Calculated properties

[ωB97M-V//ωB97X-D3(BJ)] gaseous Ge(iPr)Cl3, name: trichloro(isopropyl)germane: C 2p share of the orbital emptied by vertical ionization = 40 %, Cl 3p share of the orbital emptied by vertical ionization = 38 %, H 1s share of the orbital emptied by vertical ionization = 12 %, Ge 4p share of the orbital emptied by vertical ionization = 5 %, root-mean-square radius of the orbital emptied by vertical ionization = 2.3 Å
[ωB97M-V//ωB97X-D3(BJ)] gaseous Ta(tBu)F4, name: (tert-butyl)tetrafluorotantalum: C 2p share of the orbital emptied by vertical ionization = 51 %, Ta 5d share of the orbital emptied by vertical ionization = 19 %, H 1s share of the orbital emptied by vertical ionization = 18 %, Ta 6s share of the orbital emptied by vertical ionization = 5 %, root-mean-square radius of the orbital emptied by vertical ionization = 1.8 Å
[ωB97M-V//ωB97X-D3(BJ)] gaseous PtMe2(cod), name: (1,5-cyclooctadiene)dimethylplatinum: C 2p share of the orbital emptied by vertical ionization = 45 %, Pt 5d share of the orbital emptied by vertical ionization = 38 %, Pt 6s share of the orbital emptied by vertical ionization = 11 %, root-mean-square radius of the orbital emptied by vertical ionization = 1.8 Å
[ωB97M-V//ωB97X-D3(BJ)] gaseous C5Me5H, name: pentamethylcyclopentadiene: C 2p share of the orbital emptied by vertical ionization = 89 %, H 1s share of the orbital emptied by vertical ionization = 10 %, root-mean-square radius of the orbital emptied by vertical ionization = 1.9 Å
[ωB97M-V//ωB97X-D3(BJ)] gaseous Ti(vinyl)4, name: tetravinyltitanium: C 2p share of the orbital emptied by vertical ionization = 72 %, Ti 3d share of the orbital emptied by vertical ionization = 14 %, H 1s share of the orbital emptied by vertical ionization = 9 %, root-mean-square radius of the orbital emptied by vertical ionization = 1.9 Å
[ωB97M-V//ωB97X-D3(BJ)] gaseous AlMe2(iBu), name: isobutyldimethylaluminium: C 2p share of the orbital emptied by vertical ionization = 78 %, Al 3p share of the orbital emptied by vertical ionization = 8 %, H 1s share of the orbital emptied by vertical ionization = 7 %, C 2s share of the orbital emptied by vertical ionization = 4 %, root-mean-square radius of the orbital emptied by vertical ionization = 2.0 Å
[ωB97M-V//ωB97X-D3(BJ)] gaseous C6HF5, name: pentafluorobenzene: C 2p share of the orbital emptied by vertical ionization = 72 %, F 2p share of the orbital emptied by vertical ionization = 23 %, share of the orbital emptied by vertical ionization that lies outside the free atoms' occupied shells = 5 %, root-mean-square radius of the orbital emptied by vertical ionization = 1.9 Å
[ωB97M-V//ωB97X-D3(BJ)] gaseous C3H6, name: propene: C 2p share of the orbital emptied by vertical ionization = 90 %, H 1s share of the orbital emptied by vertical ionization = 7 %, root-mean-square radius of the orbital emptied by vertical ionization = 1.4 Å
[ωB97M-V//ωB97X-D3(BJ)] gaseous GaEt3, name: triethylgallium (TEGa): C 2p share of the orbital emptied by vertical ionization = 70 %, H 1s share of the orbital emptied by vertical ionization = 13 %, Ga 4p share of the orbital emptied by vertical ionization = 11 %, root-mean-square radius of the orbital emptied by vertical ionization = 2.1 Å
[ωB97M-V//ωB97X-D3(BJ)] gaseous CoMe(CO)2, name: dicarbonyl(methyl)cobalt (remark: spin-contaminated): C 2p share of the orbital emptied by vertical ionization = 54 %, Co 3d share of the orbital emptied by vertical ionization = 19 %, Co 4s share of the orbital emptied by vertical ionization = 10 %, C 2s share of the orbital emptied by vertical ionization = 8 %, O 2p share of the orbital emptied by vertical ionization = 4 %, share of the orbital emptied by vertical ionization that lies outside the free atoms' occupied shells = 4 %
[ωB97M-V//ωB97X-D3(BJ)] gaseous Cu(acac)2, name: bis(acetylacetonato)copper: C 2p share of the orbital emptied by vertical ionization = 56 %, O 2p share of the orbital emptied by vertical ionization = 37 %, root-mean-square radius of the orbital emptied by vertical ionization = 2.0 Å
[ωB97M-V//ωB97X-D3(BJ)] gaseous CH2FCHF, name: 1,2-difluoroethyl radical: C 2p share of the orbital emptied by vertical ionization = 72 %, F 2p share of the orbital emptied by vertical ionization = 20 %, root-mean-square radius of the orbital emptied by vertical ionization = 1.3 Å
[ωB97M-V//ωB97X-D3(BJ)] gaseous WF5(OSiMe3), name: pentafluoro(trimethylsiloxo)tungsten: C 2p share of the orbital emptied by vertical ionization = 60 %, Si 3p share of the orbital emptied by vertical ionization = 12 %, O 2p share of the orbital emptied by vertical ionization = 11 %, H 1s share of the orbital emptied by vertical ionization = 8 %, root-mean-square radius of the orbital emptied by vertical ionization = 2.0 Å